DFT results

rev-vdW-DF2 predicts that MoO2Br2 adsorbed on Si-terminated tetragonal MoSi2(112) precovered with 4.0 N(CH3)2 per nm² (1.24 nm² cell) (remark: this method missed its lab check on clean surfaces; the surface itself rearranges; an adsorbed state may be short-lived) has a ΔΔE_ads vs. clean surface (positive = weaker binding) of 0.48 eV.
LAK on r²SCAN geometries gives an O atom (bonded to 2 Ga and 1 Zn; 3.12 Å from the defect) at interstitial H (charge -1; as H on metal; nearest metals Zn at 1.7 Å, Ga at 1.7 Å, Zn at 2.6 Å, Ga at 3.2 Å and In at 3.3 Å) in a-InGaZnO (In:Ga:Zn = 1:1:2) (remark: such values missed their lab check; a learned potential made the glass; usually not the lowest form at this charge; includes a lasting rearrangement of the glass; the sign means little, as η is near 1) an oxygen-17 quadrupolar coupling C_Q of -2.91 MHz.